We ran r2SCAN on NiAl in Pm-3m (in tension along [221], other stresses relaxed) (remark: past the first instability in r2SCAN) and found that its interatomic distance of the most elongated Ni-Al neighbor pair at 25% strain in tension is 3.049 Å.